formula; space group; system; method; remark; result
chalcopyrite CuInSe2; I-42d; W substituting for Cu, 25% W; SG4; -; computed E_gap (HOMO-LUMO) 0.000 eV
trigonal HgZn₂Se₂Te; P3m1, No. 156; Fe at the Zn position (Fe_{Zn}) (next to 4 Se), substituted fraction x = 1/8; r2SCAN0; -; "computed E_gap (HOMO-LUMO) 1.753 eV; total spin moment per cell 4 Bohr magnetons; maximum spin magnetic moment on a single atom 3.630 Bohr magnetons"
triclinic La₂ScFeO₆; P1̄, No. 2; neutral La vacancy (V_{La}), 30-site supercell; HSE; not the ground state; "computed E_gap (HOMO-LUMO) 1.425 eV; total spin moment per cell 12 Bohr magnetons; maximum spin magnetic moment on a single atom 3.447 Bohr magnetons"
Cu2HgO4; I41/a; Ag substituting for Hg, 1 in 4; vdW-DF; -; computed E_gap (HOMO-LUMO) 0.000 eV